Compound; Space group; Case; Theory; Remark; Energy of adsorption per fluorine atom from 1/2 F2, negative when bound, neglecting zero-point vibrations [eV]
Cu; Fm-3m, No. 225; freestanding (100) thin film (t = 1.07 nm), thickness: 6 atomic layers, adsorbate: F (ordered, top side only), coverage: 7.8 atoms/nm²; RPBE on rescaled r2SCAN geometries; not checked against measurements; -2.72